Simulation summary

At the r2SCAN on r2SCAN+rVV10 geometries level, a C atom (bonded to 3 H and N; one of 2 alike) of intact adsorbed HNMe2 on α-cristobalite SiO2(101) with 4.9 F per nm² (coverage 0.61 per nm²) shows a ground-state QTAIM charge of C of 0.31 e, a final-state partial charge on C from Bader analysis, including the charge of the core hole of -0.81 e, a core-hole-induced increase in the adsorbate's Bader electron count (overestimates CT) of 0.09 and a full span of initial-state C 1s XPS shifts within the set of like atoms (highest − lowest) of 0.14 eV.
According to r2SCAN on r2SCAN+rVV10 geometries, a C atom (in C12H33HfN4; bonded to 2 H, N and C; C-N 1.45 Å, C-C 1.53 Å; one of 3 alike) of reacted Hf(NEtMe)4 (turned into C12H33HfN4 (with H from the slab, on O)) on Si(100)-2×1 surface saturated with H–Si–Si–OH dimers, all oriented the same way within a row (θ = 0.42 nm⁻²) (remark: other products may be lower) has a ground-state QTAIM charge of C of 0.42 e, a final-state partial charge on C from Bader analysis, including the charge of the core hole of -0.70 e, a core-hole-induced increase in the adsorbate's Bader electron count (overestimates CT) of 0.11 and a full span of initial-state C 1s XPS shifts within the set of like atoms (highest − lowest) of 0.21 eV.